DFT-PBE predicts that LaYAl2O6 (space group P-3m1) has a heat of formation of -3.1 eV atom⁻¹.
PET-OMAD-S (machine-learned potential) gives ordered Ta0.25Nb0.75P (space group C2) a bulk modulus B_0 of 183 GPa.
SevenNet-0 (machine-learned potential) gives Sr2HfPbO6 (space group Amm2) a volume per atom of 15 Å^3/atom.
rev-vdW-DF2 gives GeSc4Te7 (space group P-3m1) a calculated smallest direct gap of 1.011 eV.
DFT-PBEsol gives ordered BaZr0.5Ti0.5O3 (space group Pmm2) a calculated smallest direct gap of 2.693 eV.
DFT-r2SCAN gives Si2CO6 (space group C2) (+2% axial strain in the [010] direction) a calculated smallest direct gap of 6.842 eV.
DFT-r2SCAN gives TiTaSi4 (space group F222) (biaxially strained by +2% in the (010) plane) (remark: doubtful) an energy difference ΔE with respect to the unstrained lattice of 16.85 meV atom⁻¹.
DFT-PBE predicts that delafossite CuAlO2 (space group R-3m) has a crystal density of 5.300 g/cm^3, a mean nearest-neighbour (NN) spacing of 2.039 Å, a cell parameter a of 2.834 Å, a c-axis lattice parameter of 16.55 Å and an average Cu-site bond length (6 nearest neighbors) of 2.400 Å. In experiments on it, the density is 5.06 g/cm³ (delafossite) and a = 2.857, c = 16.939 Å (delafossite).
HSE06@PBE gives Mg2ZrSnO6 (space group P4/mmm) a calculated electronic band gap of 2.0 eV.
DFT-PBE gives a 2D form of BiInS3 a calculated smallest direct gap of 1.830 eV.
DFT-PBEsol predicts that CrZrCN (space group P4/mmm) (remark: not the ground state) has a density of states within about 0.2 eV of the Fermi energy of 0.569 states/eV per atom, a mean carrier speed at the Fermi energy of 3.403 10⁵ m/s, a spin polarisation in the vicinity of the Fermi level of 58.53 % and a maximum atom-resolved spin moment of 2.292 μB.
rigid-ion Morse (force field) gives ordered Sn0.25Ge0.5Si0.25O2 (space group Cmmm) (-1% axial strain in the [100] direction) a volume per atom of 10 Å^3/atom.
DFT-PBE predicts that Te2SO9 (space group Cmmm) has a volume per atom of 14 Å^3/atom.
DFT-r2SCAN predicts that ordered Si0.5Ge0.5 (space group Imm2) has a volume per atom of 21 Å^3/atom.
MACE-MPA-0 (machine-learned potential) predicts that RhRuZn2 (space group Fm-3m) has a v_L (polycrystal) of 4.945 km s⁻¹, an isotropic aggregate V_S of 2.670 km s⁻¹ and a Debye temperature derived from elastic moduli of 369.1 K.
MACE-MPA-0 (machine-learned potential) gives ordered PbZr0.5Ti0.5O3 (space group Amm2) a heat of formation of -2.5 eV atom⁻¹.